Calculated properties

r²SCAN molecular dynamics gives the recoil ejection of NH3 from the surface of initially bare β-Si3N4(10-10), then modified (added HF: 6.8 per nm²) (kick along the outward normal to the group NH3 as a whole, which has no covalent bonds to the surface and whose N lies 0.69 Å below the highest atom, 1.32 nm² cell at 0 K, one trajectory after a recoil of 0.4899 eV) (remark: may be off, as the trajectory didn't conserve energy well) a rise of the NH3 (at 22.3 fs) of 0.51 Å and a rise of the NH3 (at 47.8 fs) of 1.03 Å.